{"formula": "Ga4GeAs2Te(1 0 3) surface", "sg": "I-42m", "xc": "r2SCAN+rVV10", "surface energy [J/m2]": 0.80}
{"formula": "beta-Zr2N2S(0001) surface", "xc": "r2SCAN+rVV10", "surface energy [J/m2]": 1.43}
{"formula": "La2CdO4(3 1 1) surface", "sg": "Fd-3m", "xc": "r2SCAN meta-GGA", "surface energy [J/m2]": 0.66}
{"formula": "Er3Ag2Ga9(1 2 1) surface", "sg": "Immm", "xc": "r2SCAN meta-GGA", "surface energy [J/m2]": 1.01}
{"formula": "Co2Al3(01-12) surface", "sg": "P-3m1", "xc": "r2SCAN meta-GGA", "surface energy [J/m2]": 2.00}
{"formula": "BaSn2(0001) surface", "sg": "P-3m1", "xc": "r2SCAN meta-GGA", "surface energy [J/m2]": 0.67}
{"formula": "chalcopyrite CdGeP2(1 0 3) surface", "xc": "r2SCAN+rVV10", "surface energy [J/m2]": 0.92}
{"formula": "CsTbTe4(1 1 0) surface", "sg": "P4/nbm", "xc": "r2SCAN meta-GGA", "surface energy [J/m2]": 0.32}
{"formula": "MgRh6As4(11-21) surface", "sg": "P-6m2", "xc": "r2SCAN meta-GGA", "surface energy [J/m2]": 1.34}
{"formula": "BaMgTe2(1 0 0) surface", "sg": "Pnma", "xc": "r2SCAN+rVV10", "surface energy [J/m2]": 0.59}
{"formula": "La2MgSnO6(1 1 1) surface", "sg": "P2_1/c", "xc": "r2SCAN meta-GGA", "surface energy [J/m2]": 1.29}
{"formula": "ScMo(0 0 1) surface", "sg": "P4/nmm", "xc": "r2SCAN meta-GGA", "surface energy [J/m2]": 0.82}
{"formula": "Y5SbSe4(0 1 0) surface", "sg": "Immm", "xc": "r2SCAN meta-GGA", "surface energy [J/m2]": 0.51}
{"formula": "Ca3Ag4Al7", "sg": "C2/m", "case": "(100) surface", "xc": "r2SCAN meta-GGA", "surface energy [J/m2]": 0.92}
{"formula": "PdS2Cl6", "sg": "P-1", "case": "(010) surface", "xc": "r2SCAN+rVV10", "surface energy [J/m2]": 0.14}
{"formula": "CsBeCl3(01-12) surface", "sg": "R3m", "xc": "r2SCAN+rVV10", "remark": "may be polar", "surface energy [J/m2]": 0.31}
{"formula": "Mg7NiO8", "sg": "P4/mmm", "case": "(001) surface", "xc": "r2SCAN+U", "surface energy [J/m2]": 1.07}
{"formula": "HoRh6Ge4(50-52) surface", "sg": "P-6m2", "xc": "r2SCAN meta-GGA", "surface energy [J/m2]": 1.78}
{"formula": "Nd3Rh7Sb4(1 1 2) surface", "sg": "C2/m", "xc": "r2SCAN meta-GGA", "surface energy [J/m2]": 1.15}
{"formula": "ordered PdIn0.5Al0.5(0 0 1) surface", "sg": "P4/mmm", "xc": "DFT (PBEsol)", "surface energy [J/m2]": 1.35}
{"formula": "Ca2Cu7Al3(1 0 0) surface", "sg": "P2/m", "xc": "r2SCAN meta-GGA", "surface energy [J/m2]": 1.32}
{"formula": "Y2AlGe3", "sg": "Pnma", "case": "(103) surface", "xc": "r2SCAN meta-GGA", "surface energy [J/m2]": 0.94}
{"formula": "SrFeO4(1 0 0) surface", "sg": "I4_1/a", "xc": "r2SCAN meta-GGA", "surface energy [J/m2]": 0.85}
{"formula": "silver subfluoride (Ag2F)", "sg": "P-3m1", "case": "(01-12) surface plane", "xc": "r2SCAN meta-GGA", "surface energy [J/m2]": 0.70}
{"formula": "Ga5As3Te3(0 1 0) surface", "sg": "Cm", "xc": "r2SCAN+rVV10", "surface energy [J/m2]": 0.61}
{"formula": "ilmenite-type ZnTiO3(10-14) surface", "xc": "r2SCAN+U", "surface energy [J/m2]": 0.92}
{"formula": "Mg2ScSbO6(10-14) surface", "sg": "R3", "xc": "r2SCAN meta-GGA", "remark": "may be polar", "surface energy [J/m2]": 1.80}
{"formula": "AgCuHgSiS4", "sg": "Pc", "case": "(230) surface", "xc": "r2SCAN meta-GGA", "remark": "perhaps lowered by a distortion", "surface energy [J/m2]": 0.28}
{"formula": "Gd3AlO6(0 0 1) surface", "sg": "P-1", "xc": "r2SCAN meta-GGA", "surface energy [J/m2]": 1.01}
{"formula": "Zr6ON2", "sg": "Pnnm", "case": "(120) surface", "xc": "r2SCAN meta-GGA", "surface energy [J/m2]": 1.82}
{"formula": "CuIn3Se5(1 0 0) surface", "sg": "P1", "xc": "r2SCAN+rVV10", "surface energy [J/m2]": 0.60}
{"formula": "Ni5Pt4", "sg": "I4/mmm", "case": "(101) surface", "xc": "r2SCAN meta-GGA", "surface energy [J/m2]": 2.10}